DFT results

tetragonal ordered Zr0.5Ti0.5GeSe (P4mm, #99); PET-MAD-S 1.6 (machine-learned potential); lowest optical phonon at the zone centre (negative if imaginary) 104.8 cm⁻¹
TiCrAs2 (Pmc21), on the lattice of TiMoAs2; r2SCAN; density of states within about 0.2 eV of the Fermi level 0.572 states/eV per atom
monoclinic Sn2BaO3 (C2/c, #15); vdW-DF-C09; hole mass (harmonic mean over directions) 0.691 m_e
trigonal Ge4SiC (P3m1, #156), -3% biaxial (0001) strain at constant perpendicular cell length; PET-MAD-S 1.6 (machine-learned potential); energy relative to the unstrained cell 21.93 meV/atom; mean in-plane stress, positive in tension -6.808 GPa
tetragonal CoFe2Ge (P4/mmm, #123); LDA; volume 11.0 Å³ per atom
rhombohedral WAg2Br6 (R-3, #148); r2SCAN+rVV10; density 6.074 g/cm³; mean distance to the nearest neighbour 2.573 Å; lattice constant a 6.907 Å; lattice constant c 17.45 Å; mean distance from the W site to its 6 nearest neighbours 2.521 Å
VAu (P4/mmm); LDA (VWN) (remark: not the ground state; doubtful); calculated band gap 0.00 eV
trigonal Al5InP2As4 (P3m1, #156), -0.5% (0001) biaxial strain; PBEsol+SOC; hole mass (harmonic mean over directions) 0.240 m_e
tetragonal AuFe2Nb3 (P4/mmm, #123); PBEsol; lowest optical phonon at the zone centre (negative if imaginary) 74.13 cm⁻¹
orthorhombic InScCu2S4 (P2221, #17); optPBE-vdW (remark: doubtful); hole mass (harmonic mean over directions) 1.822 m_e
triclinic HgAg2GeSOTe2 (P1, #1), +0.5% (001) biaxial strain; PBEsol; longest distance from Ag to its first shell of neighbours 2.978 Å; strain normal to the (001) plane -0.739 %
tetragonal ordered Zr0.5Ti0.5NiSi (P-4m2, #115), cell parameters taken from ZrTiPt2Si2; r2SCAN; calculated band gap 0.67 eV
rhombohedral GeAs2Te4 (R-3m, #166), -0.5% (0001) biaxial strain; rev-vdW-DF2; calculated smallest direct gap 0.266 eV
orthorhombic NbMoS4 (Amm2, #38); HISS; calculated band gap 0.00 eV
hexagonal MoRe2Te6 (P-6m2, #187); r2SCAN+rVV10; volume 27.3 Å³ per atom
rhombohedral Ge2Si3C2 (R3m, #160), at p = 3 GPa; r2SCAN; volume 14.6 Å³ per atom
triclinic C18H14O2Se2 (P-1, #2), at p = 2 GPa; HSE06+D3(BJ); calculated smallest direct gap 1.357 eV
tetragonal ZrCaN2 (P4/mmm, #123), ordering with P2/m symmetry, 67% of pairs unlike; N12 (remark: doubtful: it includes the strain energy of another functional's geometry); energy relative to the R-3m order 236.9 meV/atom
tetragonal Cu3CoSc4 (P4/mmm, #123); r2SCAN (remark: without LO-TO splitting); highest zone-center phonon 275 cm⁻¹
monoclinic In2Zn2N2SO (Pm, #6); PBEsol; lowest optical phonon at the zone centre (negative if imaginary) 67.72 cm⁻¹
monoclinic Nb2Zr2B3 (C2/m, #12); HSE06; calculated band gap 0.00 eV
cubic Co4NbMn (F-43m, #216); r2SCAN; lattice constant a 6.671 Å; density 8.581 g/cm³; mean distance to the nearest neighbour 2.487 Å
GeMoF6 (R-3); PBEsol; density of states within about 0.2 eV of the Fermi level 0.879 states/eV per atom; spin polarisation near the Fermi level 100 %; shear modulus (Hill average) 11.28 GPa; Young's modulus (Hill average) 24.36 GPa; elastic constant C11 21.71 GPa; elastic constant C12 -5.99 GPa
rhombohedral CdIn2CaCl6 (R3, #146); mTASK; calculated band gap 5.23 eV